Calculated properties

Si2N2O (space group Cmc21), Co on Si's site, charge 0, spin 5/2, about C1 symmetry; HSE06; net spin on all the Co atoms: 3.18 electrons; net spin on all the N atoms: 1.38 electrons; net spin on all the O atoms: 0.32 electrons; net spin on all the Si atoms: 0.12 electrons
bixbyite In2O3 (space group Ia-3), Co on In's site, charge -1, spin 3/2, on the In site with 6 O at a mean 2.19 Å, about C2 symmetry; HSE06; net spin on all the Co atoms: 2.77 electrons; net spin on all the In atoms: 0.01 electrons; net spin on all the O atoms: 0.22 electrons